compound & space group & system & method & remark & result \\
\hline
diffusion of the pair of substitutional As and a vacancy on Si sites along the Σ19 (331)[1-10] symmetric tilt grain boundary in diamond-cubic Si & - & charge 0 & DD-PBE0 & not checked against measurements & migration activation energy Ea,m parallel to [11-6] 2.17 eV \\
ZrB2 & P6/mmm & vacancy-mediated migration of Mn, on Zr's site, paired with a vacancy of Zr & RPBE on r2SCAN geometries & not checked against measurements; activation energies built on it missed their lab check & activation energy for migration within the (001) plane 4.78 eV; highest saddle-point energy for solute jumps, relative to the most stable solute–vacancy pair 2.25 eV \\
CaF2 & Fm-3m & Ni migration by the interstitial mechanism, path: the lowest for long-range travel, charge 0 & DFT (PBEsol) & not checked against measurements & migration energy ΔEm 0.53 eV; migration volume (positive if pressure raises the barrier) -9.3 Å3; biaxial strain sensitivity of the activation energy for migration, (001) plane, tension positive, signed minimum over orientations 53 meV/%; rate of change of the diffusion barrier with equibiaxial tensile strain in the (001) plane, highest value over orientations 111 meV/%; lowest (signed) strain coefficient of the migration energy among orientations, under uniaxial tension along [110] 12 meV/%; highest change in migration barrier per unit tensile strain over all orientations, uniaxial stress along [110] 45 meV/% \\
Ta4N5 & I4/m & Fe diffusing interstitially & DFT (r2SCAN) & not checked against measurements; a lower path may be missing & migration energy for three-dimensional diffusion 4.74 eV; highest saddle-point energy along the Fe diffusion path relative to bulk Fe 6.63 eV \\
NbN & P-6m2 & Sn migration by the vacancy mechanism, on N's site, paired with a vacancy of N & DFT (r2SCAN) & not checked against measurements; an upper bound; activation energies built on it missed their lab check & activation energy for migration within the (001) plane 4.12 eV; upper bound on the migration barrier for three-dimensional diffusion 4.93 eV; highest saddle-point energy for solute jumps, relative to the most stable solute–vacancy pair 3.11 eV \\
V2N & P-31m & vacancy-mediated migration of Ti, on V's site, paired with a vacancy of V & optB86b-vdW on r2SCAN geometries & not checked against measurements; a lower path may be missing; activation energies built on it missed their lab check & activation energy for migration within the (001) plane 2.54 eV; upper bound on the migration barrier for three-dimensional diffusion 2.54 eV; highest saddle-point energy for solute jumps, relative to the most stable solute–vacancy pair 2.35 eV \\
diffusion of the Mo self-interstitial along the coincidence interface of tetragonal MoSi2(110) with Ta-terminated WC-type TaN(0001) & - & matched at 4:9 surface cells, rotated by 0.1°, TaN strained by 2.8% and 2.5% & RPBE & the same calculation in r2SCAN missed its lab check; an idealized interface; may depend on the cell's width; the defect's lowest form includes an antisite, and might come apart; a path might leave an antisite behind & migration activation energy Ea,m parallel to [-111] 2.41 eV; Em in the plane, perpendicular to [-111] 2.56 eV; migration barrier along the easiest direction, referenced to bulk 1.15 eV; migration barrier in the easiest direction minus the bulk's, plus the segregation energy -2.19 eV \\
HfN & Fm-3m & Mg migration by the vacancy mechanism, on Hf's site, paired with a vacancy of Hf & DFT (r2SCAN) & not checked against measurements; activation energies built on it missed their lab check & migration energy for three-dimensional diffusion 4.44 eV; highest saddle-point energy for solute jumps, relative to the most stable solute–vacancy pair 2.48 eV \\